Calculated properties

LDA on r2SCAN+rVV10 geometries gives a short-circuited W(110)/wurtzite Al0.75Sc0.25N(0001)/W(110) capacitor (t = 8 cation layers, ordered zigzag chains of minority cations, bcc W strained to film, monodomain, abrupt interfaces) (remark: the same calculation in HSE06 missed its lab check; the electrode is strained by up to 6.7%) an electron barrier (interface that the polarization points away from) of 1.09 eV, an electron barrier (interface that the polarization points toward) of 1.90 eV, a hole barrier (interface that the polarization points away from) of 2.54 eV and a hole barrier (interface that the polarization points toward) of 1.73 eV.
HSE06 ΔSCF gives a Si atom (bonded to 3 O at 1.62 to 1.63 Å and 1 Si at 2.55 Å; 1.3 Å from the defect's centre; 5.3 Å into the amorphous SiO2 from the interface) at an O vacancy (charge 0; 5.5 Å into the amorphous SiO2 from the interface) in a stack of SiO2/strained-Si0.75Ge0.25(110) (in-plane lattice constant of Si) (remark: atoms' shifts narrowly missed their lab check; one small model of the interface; the frozen core made Si's shifts 12% too large in test molecules; includes this model's interface dipole) a core-level Si 2p binding-energy shift (relative to the mean line inside the Si0.75Ge0.25 without the defect) of 3.51 eV.
r2SCAN ΔSCF on r2SCAN+rVV10 geometries predicts that an O atom (in C3NiO3; bonded to C; O-C 1.14 Å) of reacted Ni(CO)4 (split into C3NiO3 (on Al and Ni) and CO (on Ni)) on NiAl(110) (clean surface) (adsorption density 1.08 nm⁻²) (remark: not checked against measurements; other products may be lower; a charge-transfer final state, so the main line may lie higher) has a core-level O 1s binding-energy shift (relative to O bonded to C in gaseous Ni(CO)4, after adding the adsorbate-free surface's work function) of -2.62 eV and a final-state (screening) part of the O 1s shift (relative to O bonded to C in gaseous Ni(CO)4, after adding the adsorbate-free surface's work function) of -2.65 eV.
optB88-vdW//r2SCAN+rVV10 predicts that the reaction H2 → H* + H* on tungsten (110) surface with an ordered (2×1) oxygen adlayer in three-fold hollows at half-monolayer coverage (simulation cell cross-section 1.13 nm²) (remark: r2SCAN+rVV10 missed its lab check on barriers; the saddle may be that of another motion) has an activation barrier (from the adsorbed state) of 0.13 eV and a transition-state energy (relative to the separated reactants) of 0.05 eV.
DFT (PBEsol) gives scandium-doped GaN, hexagonal BN-like polymorph with planarity enforced, 16.7% cation-site doping (pinned to the wurtzite polymorph's (0001) surface mesh, biaxial in-plane strain of +2%, cation disorder from a single Ga40Sc8N48 SQS) (remark: not checked against measurements) a lattice constant a of 3.303 Å and a lattice constant c of 4.775 Å.
RPBE//rev-vdW-DF2 predicts that ZnF adsorbed on Rh(111) (remark: the same calculation in rev-vdW-DF2 missed its lab check) has a formation energy (against Zn(s), HF(g) and H2(g)) of -0.95 eV.
rev-vdW-DF2//r2SCAN+rVV10 predicts that the reaction O-H* + MoCl5 → O-MoCl4* + HCl at a full inhibitor layer of ethanol (bound by EtOH + OH* → C2H5O* + H2O; 3.4 per nm²) on amorphous MoO3 with 4.1 OH per nm² (a model of molybdenum's native oxide) (1.46 nm² cell) (remark: not checked against measurements; from a constrained structure, not a true saddle; one patch of a glass that a learned potential made; the products lie above the transition state) has a transition-state energy (relative to the separated reactants) of -0.36 eV and a shift of the transition-state energy by the inhibitor (inhibited less uninhibited surface, each at its best site) of -0.14 eV.
PBEsol + defect scattering theory predicts that a vacant Al site (VAl) in Al6Re (Cmcm, #63) (Al on Wyckoff site 8f) (remark: not checked against measurements; only the initial slope, as a whole at.% may add far less; may not be converged with the cell's size) has a residual resistivity in the dilute limit (averaged over directions) of 38.0 μΩ cm per at.%.
DFT (r2SCAN) predicts that zirconia (P42/nmc, #137) (tetragonal structure, in shear on (010) along [100], other stresses relaxed) (remark: past the first instability in r2SCAN) has a true shear stress (at 22.8% shear strain) of 22.6 GPa and a true shear stress (at 24.5% shear strain) of 20.8 GPa.
DLPNO-CCSD(T)/CBS//B3LYP-D4 plus ωB97M-V/SMD solvation gives the aqueous cleavage of the Si-N bond of Si(OH)F2-NHSiH3 (a cluster model of silicon nitride) by F⁻ (3 further explicit waters, etchant at 1 mol/L, associative path) (remark: this method missed its lab check; ωB97M-V's Si-N barriers are far below those from measured etch rates) a Gibbs energy barrier at 25 °C (largest rise from the reactants or any minimum reached first, even off the path) of 68.2 kJ/mol and a log10 of the Eyring rate per bond in s⁻¹ (25 °C, 1 mol/L of etchant) of 0.9.
HSE06 on r2SCAN geometries gives a Ga atom (bonded to 4 O at 1.80 to 1.88 Å) in amorphous oxide of Ga and Zn in the atomic ratio 1:2 (sample 2, generated by quenching, no defect introduced) (remark: such values missed their lab check; a learned potential made the glass) a quadrupole coupling C_Q of ⁷¹Ga of -15.9 MHz.
r2SCAN+rVV10 predicts that one HCl molecule in amorphous Si4O5N2 (at one cell's bottleneck, in a ring of 7 Si, 3 N and 4 O atoms, centred 2.23 Å from the nearest atom of the undisturbed glass, closest contact H to O 1.62 Å) (remark: a learned potential made the glass; for the intact gas, which may also react with the glass; the top is approximate, as no saddle converged) has a length of the hop over the barrier of 6.9 Å, a largest net move of an atom of the glass in the hop over the barrier of 0.3 Å, a barrier of that single hop from its shallower side (at coarser settings) of 1.00 eV and a barrier of that single hop from its deeper side (at coarser settings) of 1.37 eV.
DFT-LDA gives Pca2₁ HfO2 with 6.25% Nd on cation sites, compensated by vacancies on 1.56% of O sites (coherently strained (111) film, +2% biaxial, disorder represented by one Hf30Nd2O63 quasirandom cell, single ferroelectric domain, 1-axis long, 3-axis parallel to the fluorite-referenced polarization) (remark: not checked against measurements) a piezoelectric constant e33 of -1.50 C/m², a piezoelectric constant e31 of -1.92 C/m², a piezoelectric constant e32 of -1.68 C/m², a piezoelectric constant e15 of -0.28 C/m² and a piezoelectric constant e24 of 0.72 C/m².
r2SCAN on HSE06 geometries predicts that Al on the Hf site (AlHf) in ordered Hf0.5Zr0.5O2 (Pc, #7) (polar orthorhombic phase, Hf and Zr in alternate (001) planes, charge +1, spin 1, about C1 symmetry, nucleus: Zr with 7 O at 2.04 to 2.29 Å, 3.8 Å from the atom with the most spin) (remark: a lower, rearranged state exists) has a quadrupole coupling eQVzz/h of ⁹¹Zr of -15.7 MHz and a net spin on the atom (in its Voronoi cell) of -0.008 electrons.
LAK on r2SCAN geometries gives a Ga atom (bonded to 4 O; 4.00 Å from the defect) at an O vacancy (charge +2; the missing O was bonded to 1 In, 1 Ga and 2 Zn; nearest metals Zn at 2.0 Å, Ga at 2.1 Å, Zn at 2.1 Å, In at 2.9 Å and Zn at 3.1 Å) in a-InGaZnO4 (low density, 4.75 g/cc) (remark: such values missed their lab check; a learned potential made the glass) a quadrupole coupling C_Q of ⁷¹Ga of -14.5 MHz.
CCSD(T)//ωB97X-D3(BJ) predicts that the gas-phase dissociative electron attachment e⁻ + SiMe3(NHMe) → SiMe3 + NHMe⁻ (remark: not checked against measurements) has a thermochemical threshold energy at 0 K of 3.94 eV.
ωB97M-V//ωB97X-D3(BJ) gives the gas-phase dissociative electron attachment e⁻ + IrH2Cl → IrHCl⁻ + H (remark: not checked against measurements; includes a large, rough spin-orbit shift) a thermochemical threshold energy at 0 K of 0.31 eV.
DFT (r2SCAN) predicts that an O atom (bonded to 2 In and 1 Ga; 2.63 Å from the defect) at an O vacancy (charge 0; the missing O was bonded to 1 In, 1 Ga and 1 Zn; nearest metals Ga at 1.5 Å, In at 1.7 Å, Zn at 2.3 Å, In at 3.2 Å and Zn at 3.4 Å) in amorphous In-Ga-Zn oxide (In:Ga:Zn = 4:2:3) (remark: such values missed their lab check; a learned potential made the glass) has a quadrupole coupling C_Q of ¹⁷O of 4.77 MHz and a field-gradient asymmetry η of 0.35.
DD-PBE0 on HSE06 geometries gives an interstitial Fe atom (Fe_i) in corundum (alumina) (charge +1, spin 3/2, about Ci symmetry, nucleus: Al with 6 O at 1.84 to 1.98 Å, 3.68 Å from the atom with the most spin, mean of 2 alike) a quadrupole coupling eQVzz/h of ²⁷Al of -2.47 MHz and a net spin on the atom (in its Voronoi cell) of 0.002 electrons.
LAK on r2SCAN geometries predicts that bulk ZnO (P63mc) in which indium occupies 6.25% of the zinc positions (impurity density 2.6×10²¹ cm⁻³) (periodically repeated neutral dopants, lattice constants fixed at the undoped r2SCAN values, no SOC) (remark: not checked against measurements) has a Fermi level above the conduction band edge (undoped host with as many electrons in jellium) of 1.746 eV.
DFT (PBEsol) predicts that an interstitial Mg atom (Mg_i) in boron nitride (F-43m, #216) (charge state +2) (remark: from a small supercell, whose images affect the defect strongly) has an on-site force constant of Mg (in any direction) of 47.8 eV/Å².
harmonic transition-state theory on r2SCAN+rVV10//rev-vdW-DF2 gives the TiI4(a) + H(a) → TiI3(a) + HI(a) step on the Si termination of TiSi(210) (axis lengths b < c < a) (remark: the same calculation in rev-vdW-DF2 missed its lab check on barriers; probably too high; no saddle, and the path may rise further) a log10 of the forward rate constant in s⁻¹ (200 °C, per site at unit coverages) of -6.7, a log10 of the forward rate constant in s⁻¹ (300 °C, per site at unit coverages) of -3.0, a log10 of the forward rate constant in s⁻¹ (400 °C, per site at unit coverages) of -0.4 and a log10 of the backward rate constant in s⁻¹ (300 °C, per site at unit coverages) of 4.5.
rev-vdW-DF2 predicts that CH2NH2(ad) → CHNH2(ad) + H(ad) on β-Mo2N(001) (Mo/N-terminated) (remark: not checked against measurements; the program warned about an electronic state) has a reaction energy (each species adsorbed separately) of 0.07 eV.
RPBE gives O at the coincidence interface of Rh(111) with N-terminated TiN(111) (one solute atom per 1.00 nm², matched at 16:13 surface cells, rotated by 13.9°, TiN strained by -0.4% and -0.4%) (remark: the same calculation in r2SCAN missed its lab check; an idealized interface, with no sites tried inside the TiN) a Rice-Wang change in the work of separation per solute atom (negative if embrittling) (solute on the Rh fracture surface) of -1.95 eV.
B2GP-PLYP-D3(BJ)//ωB97X-D3(BJ) predicts that the gas-phase dissociative electron attachment e⁻ + AsMe2(SMe) → AsMe2⁻ + SMe (remark: not checked against measurements) has a thermochemical threshold energy at 0 K of 1.99 eV.
r2SCAN ΔSCF predicts that an O atom (neighbours Zn at 1.91 Å (which has 5 O), Zn at 1.99 Å (4 O), Zn at 2.05 Å (4 O), In at 2.11 Å (5 O)) in amorphous oxide of In and Zn in the atomic ratio 1:3 (sample 4, generated by quenching, no defect introduced) (remark: not checked against measurements; a learned potential made the glass) has a core-level O 1s binding-energy shift (relative to its element's mean in the defect-free film) of -0.10 eV.
harmonic transition-state theory on RPBE//rev-vdW-DF2 predicts that the reaction TiN* → Ti* + N* on N/Ti-terminated TiN(100) has a log10 of the forward rate constant in s⁻¹ (200 °C) of -21.9, a log10 of the forward rate constant in s⁻¹ (300 °C) of -15.9, a log10 of the forward rate constant in s⁻¹ (400 °C) of -11.7 and a log10 of the backward rate constant in s⁻¹ (300 °C, per site at unit coverages) of 12.0.
ωB97M-V/SMD//B3LYP-D4 gives the aqueous cleavage of the Si-O bond of SiF3-OSiH3 (a cluster model of SiO2) by OH⁻ (3 further explicit waters, etchant at 1 mol/L, associative path) (remark: this method missed its lab check) a gas-phase electronic part of the Gibbs energy barrier at 25 °C of 57.1 kJ/mol, a continuum solvation part of the Gibbs energy barrier at 25 °C of 3.6 kJ/mol, a zero-point part of the Gibbs energy barrier at 25 °C of -5.3 kJ/mol, a thermal enthalpy part of the Gibbs energy barrier at 25 °C of -7.5 kJ/mol and an entropic (-TΔS) part of the Gibbs energy barrier at 25 °C of 18.1 kJ/mol.
PBEsol with a finer k-mesh on r2SCAN+rVV10 geometries predicts that a ferroelectric orthorhombic (Pca2_1) ZrO2 (001) film sandwiched between short-circuited LaO-terminated LaNiO3(001) electrodes (8 cation planes thick, cubic perovskite LaNiO3 strained to fit the film, abrupt single-domain model, polarization counted from cubic fluorite) (remark: the same calculation in HSE06 missed its lab check; the electrode is strained by up to 5.7%; an electrode reconstructed) has an electron barrier (interface that the polarization points away from) of 2.46 eV, an electron barrier (interface that the polarization points toward) of 2.18 eV, a hole barrier (interface that the polarization points away from) of 1.34 eV and a hole barrier (interface that the polarization points toward) of 1.62 eV.
ωB97M-V//PBE0-D3(BJ) gives gaseous MoHCl3 an energy of the broken-symmetry singlet relative to the triplet of 35.6 kJ/mol.
r2SCAN with half a core hole gives an O atom (neighbours Ga at 1.84 Å (which has 4 O), In at 2.19 Å (6 O), In at 2.28 Å (6 O), Zn at 2.35 Å (5 O); 2.68 Å from the defect) at an O vacancy (charge +2; the missing O was bonded to 2 In and 1 Zn; nearest metals Zn at 2.2 Å, In at 2.3 Å, In at 2.7 Å, Zn at 3.2 Å and In at 3.3 Å) in amorphous mixed oxide of indium, gallium and zinc in the atomic proportions 5:1:3 (1 eV smearing, energy calibration from the experimental ZnO peak position) (remark: such values missed their lab check; a learned potential made the glass) an onset of the O K-edge absorption (where the cross-section reaches 0.25 Mb) of 532.04 eV, a centroid of the O K-edge absorption (over 528 to 548 eV) of 538.22 eV, a peak energy of the O K-edge absorption (1st of 2 peaks) of 534.6 eV and a peak energy of the O K-edge absorption (2nd of 2 peaks) of 539.1 eV.
DFT-LDA predicts that a parallel bilayer of WS2 sliding from AbA BcB to AbA CaC stacking (under a vertical pressure of 1 GPa, sites lettered from the bottom, anions in capitals) (remark: not checked against measurements) has a lattice constant (fixed at the lone layer's) of 3.131 Å, a change in the electrostatic potential step (vacuum above minus below) of 196.1 mV, a switchable 2D polarization (half the magnitude of the change in the vertical dipole per area) of 0.868 pC/m, a sliding barrier of 24.81 meV per unit cell, a sliding barrier per area of 2.923 meV/Å² and a peak interlayer shear stress of 824 MPa.